Simulation summary

Task: estimate the PBEsol on HSE06 geometries result for the Ba-vacancy pair (Ba(Hf)–V(O)) in baddeleyite-type HfO2 (charge -3, spin 1/2, on the O site with 3 Hf at a mean 2.08 Å, about C1 symmetry, nucleus: Hf with 7 O at 2.05 to 2.24 Å, 3.49 Å from the atom with the most spin).
Answer: spin density integrated over the atom's Voronoi cell 0.005 electrons